DFT results

| Compound | Symmetry | Case | Functional | Remark | Result |
|---|---|---|---|---|---|
| bare W(110) | - | reaction HfCp(NMe2)3 → Hf(C5H5)(NMe2)2* + NMe2* (HfCp(NMe2)3 = (cyclopentadienyl)tris(dimethylamido)hafnium) at a full inhibitor layer of diethyl sulfide (bound by Et2S → C2H5S* + C2H5*; 2.7 per nm²), 1.48 nm² cell | rev-vdW-DF2//r2SCAN+rVV10 | not checked against measurements; a product has no bond to the surface, and might desorb; the inhibitors move aside, over an unknown barrier | reaction energy from the separated reactants to the adsorbed products 1.39 eV |
| baddeleyite-type HfO2 | - | iridium at an interstitial site (Ir_i), spin magnetic moments of 0 and 1 μB in charge states +1 and 0, respectively | DFT (r2SCAN) | one charge is never the lowest (negative U); the host also self-traps holes; from an extrapolated curve; such barriers missed their lab check, and real ones can be far lower | Marcus activation energy for hole capture by the defect in charge state 0 0.88 eV |
| bare Ir(111) surface | - | C atom (bonded to O, and to Ir of the surface) of intact adsorbed CO, 0.98 nm⁻² coverage | r2SCAN ΔSCF on r2SCAN+rVV10 geometries | not checked against measurements | C 1s binding energy shift relative to C bonded to O in gas-phase CO (work function of the adsorbate-free surface added) -4.66 eV; initial-state C 1s chemical shift referenced to O-bonded C in the free CO molecule, after adding the surface's pre-adsorption work function 1.11 eV; final-state relaxation contribution to the C 1s chemical shift from carbon bonded to oxygen in the free CO molecule, vacuum-referenced by adding the adsorbate-free surface's work function -5.77 eV |
| amorphous SiO2 with a surface OH density of 4.1 nm⁻² | - | band of the bend of OH bonded to Si (mixed with the Si-O stretch of OH bonded to Si; motion of the slab's own bonds; the lower in wavenumber of 2 such; one mode per cell) at the reacting site before the step O-H* + O-SiH3* → (O)2SiH2* + H2 (earlier: SiH3(NiPr2) binds at O-H and loses NiPr2 as HNiPr2), cell covering 1.5 square nanometres | r2SCAN+rVV10 | one small patch, and a learned potential made the glass | proportion of the band due to the named motion 35 % |
| MoO(NH2)(OH)* on the Mo/N-terminated β-Mo2N(001) surface | - | - | optB88-vdW//rev-vdW-DF2 | the same calculation in rev-vdW-DF2 missed its lab check | formation energy relative to Mo(s), NH3(g), H2O(g) and H2(g) -3.16 eV |
| ZrN | Fm-3m, cubic | tensile loading in the [100] direction, uniaxial stress state | DFT (r2SCAN) | past the first instability in r2SCAN | transverse strain ε_[010] under an applied tensile strain of 10% -1.4 %; transverse strain ε_[010] under an applied tensile strain of 12.5% -1.8 %; transverse strain ε_[010] under an applied tensile strain of 15% -2.1 % |
| first intermediate in the aqueous cleavage of the Y-O bond of YF2(H2O)-OY(OH)2(H2O) (a cluster model of Y2O3) by F⁻ | - | 3 further explicit waters, etchant at 1 mol/L, a path on which the metal first binds the new group; at this point: with the bond whole and a new group other than water on the metal | ωB97M-V/SMD//B3LYP-D4 | - | Wiberg bond index (WBI) for the Y-O bond to the departing group 0.40; q_IAO(central Y) 1.45 e; IAO atomic charge on the departing O atom -0.86 e |
| HfAl3 | I4/mmm, tetragonal | Al_Hf–V_Hf defect complex, Al3Ti-type structure | DFT (r2SCAN) | this method missed its lab check on diffusion in compounds; its lowest form is 2 × Hf vacancy plus Al interstitial | defect formation energy (effective), E_f^eff, for the on-stoichiometry crystal at 300 °C 4.19 eV |